Calculated properties

[r2SCAN] alpha-quartz GeO₂, F_O, charge +1: net atomic charge from Bader analysis for one Ge atom 3.5 Å from the center of the defect = 2.53 e, mean Bader charge per atom for 2 O atoms lying 3.6 Å from the defect center = -1.26 e, net atomic charge from Bader analysis for one Ge atom 3.6 Å from the center of the defect = 2.52 e
[r2SCAN on r2SCAN+rVV10 geometries] clean Ge(100)-p(2×2) surface with asymmetric dimers, surface Ge atom (bonded to 3 Ge, and to Cl of the adsorbate; 0.7 Å below the adsorbate-free surface's top heavy atom) beside intact adsorbed MoO2Cl2, coverage 0.78 per nm²: ground-state partial charge on Ge from Bader analysis = 0.24 e, atoms-in-molecules (AIM) charge on Ge with the core vacancy present and its charge counted = -0.01 e
[r2SCAN on r2SCAN+rVV10 geometries] (100)-oriented Si₀.₅Ge₀.₅ in the 2×1 dimer reconstruction with one chemisorbed H at every dimer atom, surface Ge atom (bonded to 2 H and 2 Ge; 0.1 Å above the adsorbate-free surface's top heavy atom) beside intact adsorbed O3, coverage 0.82 per nm² (remark: one random arrangement of the alloy; at best metastable, as a reacted form is lower; a bond of the surface opens): ground-state partial charge on Ge from Bader analysis = 0.59 e, atoms-in-molecules (AIM) charge on Ge with the core vacancy present and its charge counted = 0.40 e